Simulation summary

crystal	space group	system	functional	remark	result	observed
AlBGaIn$_3$P$_6$	Cm, monoclinic	-	r²SCAN	-	hole mass (harmonic mean over directions) 0.282 m_e	-
VMo$_{3}$	#71	-	HSE12s	-	calculated band gap 0.0 eV	-
BaScSi	#129	(1 0 0) face, 4.8 Å slab	HSE06	doubtful: it includes the strain energy of another functional's geometry	surface energy 0.7 J/m²	-
Nb$_{3}$Te$_{4}$	#176	-	r²SCAN	-	lattice constant a 10.81 Å; lattice constant c 3.665 Å	a = 10.671, c = 3.647 Å
HfPd$_{3}$	#221	substitutional zirconium impurity at the hafnium site, 1/8 substitution	MACE-MPA-0 (machine-learned potential)	-	substitution energy 0.3 eV	-
Sc$_{6}$CuTe$_{2}$	#189	-	r²SCAN	-	calculated band gap 0.0 eV	-
La$_{3}$Zn$_{8}$In$_{3}$	#12	substitutional magnesium impurity at the indium site (8-fold site), 1/6 substitution	rev-vdW-DF2	doubtful: it includes the strain energy of another functional's geometry	substitution energy 0.2 eV	-
Mn$_{3}$Co$_{4}$Pt	#115	-	r²SCAN	doubtful: the run may have ended in a false, metastable or unconverged electronic or spin state	density of states within about 0.4 eV of the Fermi level 0.560 states/eV per atom; spin polarisation near the Fermi level -40.71 %	-
Cs$_{2}$InBr$_{5}$	#123	-	PBEsol	-	bulk modulus 11 GPa	-
NbCu$_{2}$	#194	neutral copper vacancy (site 2 of 2), 36-atom supercell	r²SCAN	-	density of states within about 0.4 eV of the Fermi level 1.079 states/eV per atom	-
Rh$_{4}$InSn$_{6}$	#121	-	MACE-MPA-0 (machine-learned potential)	-	bulk modulus 108 GPa	-
Ni5Ru3Si12	C222	-	MACE-MPA-0 (machine-learned potential)	-	highest zone-centre vibration of the computed cell 466.5 cm⁻¹	-